4H-SiC, pair made of a vanadium atom occupying a silicon lattice site and a phosphorus atom occupying a carbon lattice site, 4H polytype, charge 0, C3v symmetry, atom: the defect's P, with 3 Si and 1 V as neighbours
functional: r²SCAN
single-atom spring constant k<sub>max</sub> along the stiffest direction with all other atoms clamped: 24.1 eV/Å²
intermediate principal value of the onsite force-constant tensor Φ<sub>ii</sub> (all other atoms clamped): 23.9 eV/Å²
smallest eigenvalue of the on-site force-constant matrix with all other atoms held fixed: 22.3 eV/Å²